Calculated properties

Rb3Na2ZnF9 (P-3m1) was studied in r2SCAN, where its spin-wave stiffness constant D equals 286 meV Å² and its exchange stiffness equals 0.99 pJ/m.